Task: estimate the HSE result for Co on Al's site in Al2SbAs in P-4m2 (an ordered alloy) (remark: spin-orbit coupling matters here, and is left out; less sure for a partly filled d or f shell; this method missed its lab check).
Answer: (0/-1) CTL above the VBM 0.32 eV and (0/-1) CTL below the CBM 1.02 eV

Q: What does harmonic transition-state theory on rev-vdW-DF2 give for the reaction HfI2* + H* → HfI* + HI* on Hf/N-terminated HfN(100) (remark: this method missed its lab check on barriers; freeing the products takes more than this barrier; a reactant or product has no intact minimum)?
A: The log10 of the forward rate constant in site⁻¹ s⁻¹ at 200 °C and unit coverages is -18.3, the log10 of the forward rate constant in site⁻¹ s⁻¹ at 300 °C and unit coverages is -12.8 and the log10 of the forward rate constant in site⁻¹ s⁻¹ at 400 °C and unit coverages is -8.9.

Q: What does r²SCAN give for an O atom (bonded to 1 Ga and 2 Zn; 3.36 Å from the defect) at an O vacancy holding one H (charge +1; as H on metal; the missing O was bonded to 3 Ga; nearest metals Ga at 1.8 Å, Ga at 1.9 Å, Ga at 2.5 Å, Zn at 3.4 Å and Zn at 3.6 Å) in amorphous GaZnO_x (Ga/Zn = 1/2) (remark: not checked against measurements; a learned potential made the glass; includes a lasting rearrangement of the glass; without the cell's charged background, about 0.2 eV higher per unit of positive charge; with the core hole its sign may differ)?
A: The initial-state ΔBE(O 1s) vs. the O mean in the defect-free film is -0.06 eV and the initial-state ΔBE(O 1s) vs. the same atom without the defect is -0.16 eV.

Task: estimate the r²SCAN+rVV10 result for GaMe3 adsorbed on hydroxylated MgO(111), with 13.1 bridging OH per nm² (molecular adsorption, coverage 1.09 nm⁻²).
Answer: shortest Ga(adsorbate)-O(surface) bond length 2.06 Å and largest change in Ga–C bond distance upon adsorption 0.039 Å

Q: What does LAK on r²SCAN geometries give for an O atom (bonded to 3 Ga; 3.12 Å from the defect) at an O vacancy with one H 3.9 Å away (charge +1; as H on metal; the missing O was bonded to 3 Ga; the metals nearest to the vacant site are Ga at 1.8 Å, Ga at 2.1 Å, Ga at 2.4 Å, Ga at 2.9 Å and Ga at 3.2 Å) in amorphous GaZnO_x (Ga/Zn = 5/1) (remark: such values missed their lab check; a learned potential made the glass)?
A: The NQCC C_Q for ¹⁷O is 5.52 MHz.

Q: What does DLPNO-CCSD(T)/CBS//B3LYP-D4 plus ωB97M-V/SMD solvation give for HF attack on a SiF3-OSiH3 cluster representing SiO2 with Si–O bond rupture in aqueous medium (explicit solvation by 4 further H2O, 1 mol dm⁻³ etchant, by an associative mechanism) (remark: this method missed its lab check)?
A: The Gibbs free energy of the reactant complex relative to the separated reactants at 25 °C is 27.6 kJ/mol, the relative free energy ΔG of the adduct IM1 at 25 °C (separated reactants taken as zero) is 4.7 kJ/mol, the ΔG(separated reactants → transition state 2) for forming the Si–O bond at 25 °C is 23.6 kJ/mol, the ΔG of the second intermediate vs. separated reactants (adduct, 25 °C) is 18.4 kJ/mol, the ΔG(separated reactants → adduct IM3) at 25 °C is 3.6 kJ/mol and the Gibbs free energy of the fourth transition state (Si-O bond cleavage) relative to the separated reactants at 25 °C is 26.6 kJ/mol.

Task: estimate the rev-vdW-DF2 result for Ti(N(CH3)2)3Cp adsorbed on Si-terminated C54-TiSi2(111) precovered with 7.7 CH3 per nm² (lateral cell area: 1.82 nm²).
Answer: longest Ti-N bond length in the adsorbate 1.96 Å, longest C-N bond length in the adsorbate 1.46 Å, longest Ti-C bond length in the adsorbate 2.45 Å and d_max(C-C) within the adsorbate 1.42 Å

Task: estimate the DD-r²SCAN + one-dimensional multiphonon theory with HSE06 coupling result for the Te vacancy (VTe) in cadmium telluride (CdTe) (μ_tot(q = +1) = 1 μB, μ_tot(q = 0) = 0 μB) (remark: one charge is never the lowest (negative U); one vibration describes it poorly; from an extrapolated curve; such values missed their lab check badly, and real capture can be far faster).
Answer: direct multiphonon hole capture cross-section at room temperature, charge state 0 1.9e-14 cm²

Task: estimate the PBEsol on HSE06 geometries result for a pair made of Ca on the Al site and Ca on the Al site (CaAl–CaAl) in alpha-aluminum oxide (charge -1, spin 1/2, about C1 symmetry, nucleus: Al with 6 O at 1.84 to 1.99 Å, 1.85 Å from the atom with the most spin) (remark: the isotropic part lacks core polarization).
Answer: isotropic ²⁷Al HFCC -10.1 MHz and ²⁷Al anisotropic hyperfine constant b (A∥ = a + 2b) 0.86 MHz

Q: What does optB88-vdW give for WS2 in P63/mmc (2H polytype, in tension along [10-10], other stresses relaxed) (remark: not checked against measurements)?
A: The critical engineering strain ε_c at peak tensile stress is 25 %.

Task: estimate the HSE06 ΔSCF on r²SCAN+rVV10 geometries result for an O atom (bonded to C and Si; one of 3 alike) of intact adsorbed (3-aminopropyl)triethoxysilane on amorphous SiO2 with a surface fluorine density of 4.1 nm⁻² (adsorbate coverage of 0.69 per nm²) (remark: its lab check passed, but had no case like this; one small patch, and a learned potential made the glass; the surface is metastable, as it has a lower form).
Answer: O 1s core-level binding energy (CLBE, from the surface's pre-adsorption vacuum level, aligned to one measured peak) 537.98 eV and O 1s chemical shift referenced to the substrate's own O 1s line -0.82 eV

Task: estimate the PBEsol on r²SCAN geometries result for a knocked-on silicon atom in disilicon dinitride oxide (Si2N2O) (sinoite, lattice a > b > c, PKA coordinated by 3 N + 1 O, 200 atoms, T = 0 K, launched ≈3° off [001], 12° off the direction to a bonded neighbour, its line missing the Si atom 4.8 Å ahead by 0.2 Å, E_PKA = 22.6 eV, one trajectory) (remark: not checked against measurements).
Answer: stored defect energy after relaxation 8.12 eV